Computed values

| formula | case | theory | remark | core-level Ta 4f7/2 binding energy (from the Fermi level, calibrated to one measured line) [eV] |
|---|---|---|---|---|
| distorted, bare (100) slab of cubic TaN | surface Ta atom (bonded to 5 N, and to C of the adsorbate; 0.7 Å below the adsorbate-free surface's top heavy atom) beside reacted SiMe3(NHSiMe3) (split into C3H10NSi (on Ta) and C3H9Si (on Ta)), θ = 0.65 nm⁻² | RPBE ΔSCF on r2SCAN+rVV10 geometries | its lab check passed, but had no case like this; the thin slab distorts; the surface is metastable, as it has a lower form; the slab is probably too thin, so it may be 0.4 eV off; its calibration, in a metal, may not carry over; other products may be lower | 23.80 |